compound & space group & case & method & distance between O and its nearest neighbor Al in the 0 charge state [angstrom] & distance between O and its nearest neighbor Al in the -2 charge state [angstrom] \\
\hline
GaAlSb2 & P-4m2, #115 & O interstitial, an ordered alloy & HSE & 1.69 & 1.81 \\